{"compound": "SiN2", "space_group": "Pa-3", "system": "Zn substituting for Si, 1 in 16", "method": "r²SCAN+rVV10", "cell spin magnetic moment [μB]": 1.999, "largest local spin magnetic moment μ_spin [μB]": 0.215}
{"compound": "HfSn2Se6", "space_group": "P-3m1", "system": "neutral selenium vacancy (site 1 of 3), 36 atoms per supercell, pure elements as reference", "method": "r²SCAN+D3(BJ)", "energy of formation [eV]": 4.25}
{"compound": "Ni3Cu5In4", "space_group": "P-3m1", "system": "(10-10) face, 7.4 Å slab", "method": "vdW-DF3-opt2", "density of states N(E) averaged over approximately EF ± 0.2 eV [states/eV per atom]": 0.567}
{"compound": "BaMn2Al9", "space_group": "P6/mmm", "system": "tin at the aluminum position (2-fold site), doped with 5.56% tin", "method": "HSE", "density of states N(E) averaged over approximately EF ± 0.4 eV [states/eV per atom]": 0.258, "spin polarization near the Fermi level [%]": -37.22, "cell spin magnetic moment [μB]": 7.89, "largest local spin magnetic moment μ_spin [μB]": 2.733}
{"compound": "AgF", "space_group": "P63/mmc", "system": "Cd substituting for Ag, 1 in 18", "method": "r²SCAN", "a-axis lattice constant [Å]": 3.200, "lattice parameter c [Å]": 6.466, "doped-site bond distance d_avg, averaged over the 6 nearest neighbours [Å]": 2.255, "per-atom volume change ΔV/V0 [%]": 1.157}
{"compound": "AlN", "system": "platinum at the aluminum position, 1 in every 36 substituted", "measured": "undoped AlN (2H, P63mc): band gap = 6.2 eV (300 K)", "method": "HSE", "theoretical max. energy gap near EF [eV]": 1.990, "theoretical E_gap (HOMO-LUMO) [eV]": 1.821, "cell spin magnetic moment [μB]": 3, "largest local spin magnetic moment μ_spin [μB]": 1.207}
{"compound": "MoCl4", "space_group": "C2/m", "measured": "formation enthalpy = -504.2 kJ/mol (monoclinic, 298 K)", "method": "rVV10", "E_f [eV/atom]": -1.09}
{"compound": "La4Pt3Ni", "space_group": "Pmm2", "system": "gold at the nickel position, 1 in every 4 substituted", "method": "rMS-RPBEl", "remark": "doubtful: the average over energy may be far from the value at the Fermi level itself, and can even change the other way", "density of states N(E) averaged over approximately EF ± 0.4 eV [states/eV per atom]": 0.745}
{"compound": "Hf6AlN", "space_group": "R-3", "method": "GGA-PBEsol", "E_f [eV/atom]": -0.58}
{"compound": "YScIrZn", "space_group": "F-43m", "method": "vdW-DF3-opt1", "remark": "doubtful: it includes the strain energy of another functional's geometry", "E_f [eV/atom]": -0.68}
{"compound": "Heusler NbCo2Al", "system": "copper at the cobalt position, doped with 12.5% copper", "method": "r²SCAN+rVV10", "density of states N(E) averaged over approximately EF ± 0.4 eV [states/eV per atom]": 0.292, "spin polarization near the Fermi level [%]": 17.45, "cell spin magnetic moment [μB]": 7.606, "largest local spin magnetic moment μ_spin [μB]": 1.328}
{"compound": "Co5Ni", "space_group": "P-62m", "system": "(10-10) face, 14.8 Å slab", "method": "r²SCAN+rVV10", "net magnetization [μ_B/atom]": 1.65}
{"compound": "Fr4IrO4", "space_group": "C2/m", "system": "neutral francium vacancy (6-fold site), 36 atoms/cell", "method": "r²SCAN", "remark": "not the ground state", "largest local spin magnetic moment μ_spin [μB]": 1.570}
{"compound": "UAsTe", "space_group": "P4/nmm", "system": "Se substituting for Te, 1 in 8", "method": "LDA+SOC", "density of states N(E) averaged over approximately EF ± 0.4 eV [states/eV per atom]": 1.922, "cell spin magnetic moment [μB]": 12.95, "largest local spin magnetic moment μ_spin [μB]": 1.580, "maximum absolute site-resolved orbital moment m_orb [μB]": 2.687}
{"compound": "HfTiGe", "space_group": "P31m", "system": "molybdenum at the hafnium position, 1 in every 9 substituted", "method": "GGA-PBEsol", "density of states N(E) averaged over approximately EF ± 0.4 eV [states/eV per atom]": 0.537}
{"compound": "MnCo4Te6", "space_group": "R-3", "method": "PET-OMat-S (machine-learned potential)", "remark": "not the ground state", "C44 [GPa]": 41.53, "largest normal-mode wavenumber at the simulation cell's Brillouin-zone center [cm⁻¹]": 213.4, "mixing energy relative to Co5Te6 and Mn5Te6 in the R-3 structure [meV per atom]": 22.12, "Poisson's ratio (Voigt–Reuss–Hill average)": 0.302, "longitudinal wave speed cL in a polycrystal [km/s]": 3.928, "vt (polycrystal) [km/s]": 2.091}
{"compound": "Nb2IrAl3", "space_group": "P63/mmc", "system": "(10-10) face, 4.5 Å slab", "method": "GGA-PBEsol", "work function φ [eV]": 3.85}
{"compound": "RbNa4I5", "space_group": "C2/m", "system": "neutral I-on-Na antisite (site 1 of 2), 30-atom cell", "method": "HSE", "remark": "doubtful", "theoretical max. energy gap near EF [eV]": 2.315}
{"compound": "RuB2", "space_group": "Pmmn", "system": "V substituting for Ru, 1 in 8", "method": "MS1", "density of states N(E) averaged over approximately EF ± 0.4 eV [states/eV per atom]": 0.193}
{"compound": "Zr3Ti3Au2", "space_group": "Pmm2", "method": "WC", "density of states N(E) averaged over approximately EF ± 0.4 eV [states/eV per atom]": 1.121}
{"compound": "ZnCr2Te4", "space_group": "Fd-3m", "system": "neutral Zn-on-Cr antisite, 28-atom cell", "method": "r²SCAN+rVV10", "density of states N(E) averaged over approximately EF ± 0.4 eV [states/eV per atom]": 0.229, "spin polarization near the Fermi level [%]": 36.33, "cell spin magnetic moment [μB]": 20.31, "largest local spin magnetic moment μ_spin [μB]": 3.248}
{"compound": "SnSi7C2", "space_group": "Cm", "system": "neutral Si vacancy (site 6 of 7), 30-atom cell, from the pure elements", "method": "PET-OMat-S (machine-learned potential)", "energy of formation [eV]": 2.51}
{"compound": "Nb2CoAl3", "space_group": "P63/mmc", "system": "(10-10) face, 13.3 Å slab", "method": "GGA-PBEsol", "density of states N(E) averaged over approximately EF ± 0.2 eV [states/eV per atom]": 0.638}
{"compound": "KPtF6", "system": "(11-20) film, t ≈ 7 Å, outermost F atoms replaced with Cl", "method": "GGA-PBEsol", "remark": "doubtful: the average over energy may be far from the value at the Fermi level itself, and can even change the other way", "density of states N(E) averaged over approximately EF ± 0.2 eV [states/eV per atom]": 0.700}